- Co solute at the Σ9(114)[1-10] STGB in bcc W, solute on the W site 1.3 Å away from the interface plane, boundary area of 0.85 nm² per solute atom: r²SCAN (remark: this method missed its lab check) E_seg vs. substitutional solute in bulk W (E_seg < 0: segregation favored) -0.74 eV